Computed values

When Ba2 Mg1 Sr8 (C2/m) is calculated with PET-MAD-S 1.6 (machine-learned potential), the volume is 53.9 Å³/atom. When Sc4AuGa3 (P4/mmm) is calculated with DFT (r2SCAN), the volume is 18.9 Å³/atom. When Pd6Pt2Zn3Cd (I4mm) is calculated with HSEsol, the volume is 14.4 Å³/atom. We ran DFT (LDA) on C1 Ge1 (P4_2/mnm) and found that its volume is 12.3 Å³/atom. We ran DFT (r2SCAN) on In2Al2AsSb3 (P3m1) and found that its volume is 30.6 Å³/atom. When As1 Nb1 P1 Ta1 (Cm) is calculated with DFT (r2SCAN), the volume is 16.6 Å³/atom. We ran DFT (PBEsol) on Ta2Nb2Cr6CoNi (P2/m) and found that its volume is 13.1 Å³/atom. When As1 Y1 Zr1 (I4/mmm) is calculated with DFT (PBEsol), the volume is 21.3 Å³/atom.